Calculated properties

We ran r²SCAN on LaCuGeF (P4/nmm) and found that its bulk modulus K is 98 GPa.
When K4Mg2PbSn (Amm2) is calculated with r²SCAN, the energy above the ground-state hull is 0.0 meV per atom, the cohesion energy is 1.86 eV per atom, the ρ_calc is 2.79 g/cm^3 and the formation energy with SOC is -0.253 eV per atom.
We ran r²SCAN on RbAgTiF6 (P312) and found that its Vzz(Rb) is -0.114 ×10²¹ V/m², its EFG asymmetry parameter η at the Rb site is 0.00, its magnitude of the Rb quadrupole coupling constant is 0.367 MHz, its highest ν_NQR(Rb) is 0.183 MHz, its Vzz(Ag) is 5.07 ×10²¹ V/m² and its EFG asymmetry parameter η at the Ag site is 0.00.
When GaNH2 (P3m1) is calculated with r2SCAN+rVV10 shifted to the HSE06 gap, the n(E ⊥ c) at 589 nm is 1.88 and the c-axis refractive index at 589 nm is 1.82.